Calculated properties

Within r2SCAN, cubic NbVWMo [F-43m] is found to have a mean Bader basin volume (Nb) of 14.9 Å³, a mean Bader basin volume (V) of 11.2 Å³, a mean Bader basin volume (W) of 19.4 Å³ and a mean Bader basin volume (Mo) of 16.8 Å³.

Within r2SCAN, tetragonal ordered BaMg2In0.5Ga1.5 [P-4m2] is found to have a mean Bader basin volume (Ba) of 29.9 Å³, a mean Bader basin volume (Mg) of 9.8 Å³, a mean Bader basin volume (In) of 40.5 Å³ and a mean Bader basin volume (Ga) of 43.2 Å³.

triclinic C12H24MgO2 [P-1] was studied in r²SCAN+rVV10, where its mean Bader basin volume (Mg) equals 6.5 Å³, its mean Bader basin volume (H) equals 6.6 Å³, its mean Bader basin volume (C) equals 9.4 Å³ and its mean Bader basin volume (O) equals 12.8 Å³.

tetragonal BiAmV2O8 [I-4m2] was studied in r2SCAN, where its mean Bader basin volume (Bi) equals 16.1 Å³, its mean Bader basin volume (Am) equals 16.8 Å³, its mean Bader basin volume (V) equals 7.6 Å³ and its mean Bader basin volume (O) equals 15.4 Å³.

Within r²SCAN+rVV10, monoclinic ordered Ba0.5Sr0.5As2 [Pm] is found to have a mean Bader basin volume (Ba) of 26.7 Å³, a mean Bader basin volume (Sr) of 19.2 Å³ and a mean Bader basin volume (As) of 29.1 Å³.

Within r2SCAN, orthorhombic Ti4Mn2Si5 [Ibam] is found to have a mean Bader basin volume (Ti) of 10.3 Å³, a mean Bader basin volume (Mn) of 11.6 Å³ and a mean Bader basin volume (Si) of 17.5 Å³.

trigonal Cs3CaMg2Cl9 [P-3m1] was studied in r²SCAN+rVV10, where its mean Bader basin volume (Cs) equals 35.3 Å³, its mean Bader basin volume (Ca) equals 12.6 Å³, its mean Bader basin volume (Mg) equals 5.6 Å³ and its mean Bader basin volume (Cl) equals 30.9 Å³.

Within r²SCAN+rVV10, rhombohedral C3H9AlO9 [R-3] is found to have a mean Bader basin volume (Al) of 3.1 Å³, a mean Bader basin volume (H) of 3.0 Å³, a mean Bader basin volume (C) of 6.4 Å³ and a mean Bader basin volume (O) of 16.6 Å³.

Within r2SCAN, orthorhombic EuTa6O16 [Amm2] is found to have a mean Bader basin volume (Eu) of 17.1 Å³, a mean Bader basin volume (Ta) of 9.1 Å³ and a mean Bader basin volume (O) of 13.9 Å³.

Within r2SCAN, hexagonal ErMgPd [P-62m] is found to have a mean Bader basin volume (Er) of 18.1 Å³, a mean Bader basin volume (Mg) of 7.6 Å³ and a mean Bader basin volume (Pd) of 37.3 Å³.

orthorhombic Li4P3 [Pnma] was studied in r2SCAN, where its mean Bader basin volume (Li) equals 3.7 Å³ and its mean Bader basin volume (P) equals 31.7 Å³.

cubic TiNiRuGa [F-43m] was studied in r2SCAN, where its mean Bader basin volume (Ti) equals 9.2 Å³, its mean Bader basin volume (Ni) equals 13.2 Å³, its mean Bader basin volume (Ru) equals 18.3 Å³ and its mean Bader basin volume (Ga) equals 12.5 Å³.

Within r2SCAN, tetragonal Sc3FeZn2 [P4/mmm] is found to have a mean Bader basin volume (Sc) of 12.0 Å³, a mean Bader basin volume (Fe) of 23.0 Å³ and a mean Bader basin volume (Zn) of 24.1 Å³.

Within r2SCAN, Mg2Pd3Sn [Cmmm] is found to have a mean Bader basin volume (Mg) of 5.6 Å³, a mean Bader basin volume (Pd) of 23.2 Å³ and a mean Bader basin volume (Sn) of 18.1 Å³.

Tl2CdSnS4 [I-42m] was studied in r²SCAN+rVV10, where its mean Bader basin volume (Tl) equals 26.8 Å³, its mean Bader basin volume (Cd) equals 19.1 Å³, its mean Bader basin volume (Sn) equals 17.4 Å³ and its mean Bader basin volume (S) equals 28.1 Å³.

Within r²SCAN+rVV10, orthorhombic La3N2Br3 [Cmcm] is found to have a mean Bader basin volume (La) of 21.5 Å³, a mean Bader basin volume (N) of 16.4 Å³ and a mean Bader basin volume (Br) of 32.8 Å³.

Within r²SCAN+rVV10, trigonal EuGe3I8 [P3m1] is found to have a mean Bader basin volume (Eu) of 21.0 Å³, a mean Bader basin volume (Ge) of 19.6 Å³ and a mean Bader basin volume (I) of 45.8 Å³.

orthorhombic Y2PtGe6 [Amm2] was studied in r2SCAN, where its mean Bader basin volume (Y) equals 15.7 Å³, its mean Bader basin volume (Pt) equals 23.1 Å³ and its mean Bader basin volume (Ge) equals 21.1 Å³.

TiPdSb [P-62m] was studied in r2SCAN, where its mean Bader basin volume (Ti) equals 12.3 Å³, its mean Bader basin volume (Pd) equals 19.2 Å³ and its mean Bader basin volume (Sb) equals 23.8 Å³.

Within r²SCAN+rVV10, C12H6F4 [P-1] is found to have a mean Bader basin volume (C) of 10.6 Å³, a mean Bader basin volume (H) of 6.0 Å³ and a mean Bader basin volume (F) of 15.0 Å³.

rhombohedral CuPd4Se8 [R-3m] was studied in r2SCAN, where its mean Bader basin volume (Cu) equals 12.5 Å³, its mean Bader basin volume (Pd) equals 15.6 Å³ and its mean Bader basin volume (Se) equals 25.6 Å³.

Within r2SCAN, hexagonal silver chromium disulfide [P6_3/mmc] is found to have a mean Bader basin volume (Ag) of 24.4 Å³, a mean Bader basin volume (Cr) of 9.5 Å³ and a mean Bader basin volume (S) of 22.2 Å³.

Within r2SCAN, tetragonal V2PdPt9 [P4/mmm] is found to have a mean Bader basin volume (V) of 9.0 Å³, a mean Bader basin volume (Pd) of 13.9 Å³ and a mean Bader basin volume (Pt) of 16.3 Å³.

Within r²SCAN+rVV10, monoclinic K2SrCeSe4 [P2/m] is found to have a mean Bader basin volume (K) of 21.9 Å³, a mean Bader basin volume (Sr) of 19.3 Å³, a mean Bader basin volume (Ce) of 20.0 Å³ and a mean Bader basin volume (Se) of 41.2 Å³.